DFT results

PET-OMAD-S (machine-learned potential) predicts that RbKCd2As2 (P4mm) has a bulk modulus of 25 GPa. DFT (PBEsol) predicts that Al2Te2S (P1) has a bulk modulus of 31 GPa.